r²SCAN + transition-state theory gives interstitial H in amorphous InGaZnO4 of low density (5.53 g/cm³) (168-atom sample no. 7) (remark: a learned potential made the glass; not checked against measurements) a proton-to-deuteron diffusion coefficient ratio at 100 °C of 2.7, a proton-to-deuteron diffusion coefficient ratio at 200 °C of 2.2, a proton-to-deuteron diffusion coefficient ratio at 300 °C of 1.9 and a proton-to-deuteron diffusion coefficient ratio at 400 °C of 1.7. r²SCAN + transition-state theory gives interstitial H in amorphous In-Ga-Zn oxide (In:Ga:Zn = 2:2:1) (168-atom sample no. 3) (remark: a learned potential made the glass; not checked against measurements) a proton-to-deuteron diffusion coefficient ratio at 100 °C of 2.1, a proton-to-deuteron diffusion coefficient ratio at 200 °C of 1.8, a proton-to-deuteron diffusion coefficient ratio at 300 °C of 1.7 and a proton-to-deuteron diffusion coefficient ratio at 400 °C of 1.6.